Simulation summary

Crystal & Space group & Case & Theory & Remark & Energy per atom referenced to the P3m1 structure [meV per atom] \\
\hline
InScN2 & I-42d & - & DFT (r2SCAN) & doubtful: it includes the strain energy of another functional's geometry & 28.96 \\
4H-SiC & P63mc & started as P63mc & non-SCC DFTB (tight binding) & - & 1.25 \\
SnAg & P6$_3$/mmc & - & DFT (PBE) & doubtful: it includes the strain energy of another functional's geometry & -60.54 \\
CuPt-ordered InP$_{0.5}$As$_{0.5}$ & R3m & - & r2SCAN+D3(BJ) & doubtful: it includes the strain energy of another functional's geometry & -1.18 \\